First-principles data

Formula  Symmetry  Case  Method  Result
Lu$_2$C$_3$N$_6$  R32  As replacing N, 1 in 18  HSE06  calculated largest E$_g$ near the Fermi energy 3.629 eV; calculated E$_{LUMO}$ − E$_{HOMO}$ 3.629 eV
HgZn3S3Se  R3m  -  HSE06  ΔE$_f$ -0.8 eV atom⁻¹
AlRh$_4$  I4/m  -  vdW-DF-cx  mean density of states in a window of roughly ±0.4 eV centred on E$_F$ 0.971 states/eV per atom
AlCo$_3$Zr$_2$(10$\bar{1}$0) slab  P6$_3$/mmc  4.4 Å film  HSE06  calculated energy band gap 0.0 eV